DFT results

Ga₂SrBa₂ (space group P-3m1) / r2SCAN meta-GGA / interband ε2 (0.5 eV) 70 / interband ε2 (0.75 eV) 28 / interband ε2 (1 eV) 24 / interband ε2 (1.25 eV) 26 / interband ε2 (1.5 eV) 24 / interband ε2 (2 eV) 13